With r2SCAN meta-GGA, we obtain for the (11-20) surface of NaBiF4 (R-3m) (8.0 Å film) an electron affinity χ of 1.84 eV.
With DFT (PBEsol), we obtain for a neutral Ge-on-Si antisite in Hf2V2GeSi (P4mm) (24-atom cell, from the pure elements) a formation enthalpy of 0.31 eV.
With DFT (PBEsol), we obtain for TaNbN2 (11-20) (P-6m2) (thickness t = 4.4 Å) a surface energy γ of 2.81 J/m^2.
With DFT (PBEsol), we obtain for a thin (111)-oriented layer of NiAs2 (nickel diarsenide) (~10 Å thick) an a-axis length of 4.088 angstrom, a mean nearest-neighbour distance of 2.474 angstrom and a distance between the outermost atomic planes of 8.130 angstrom.
Calculations on Ga substituting for Al (next to 2 Ag and 10 Al) in AgAl5 (C2/m) (1 in 30) with SCAN yield an average DOS within approximately ±0.4 eV of the Fermi level of 0.342 states/eV per atom.
Calculations on In5Sb4Bi (R3m) with SevenNet-l3i5 (machine-learned potential) yield a cell volume per atom of 37.4 Å³ per atom.
Calculations on L12 NiPd3 with DFT (PBEsol) yield a bulk modulus of 205 GPa.
With DFT (PBE), we obtain for MoWSeTe3 (Pmm2) (remark: doubtful: it includes the strain energy of another functional's geometry) an energy of mixing ΔE_mix (reference states: Mo2SeTe3 and W2SeTe3, both in space group Pmm2) of -2.859 meV atom⁻¹.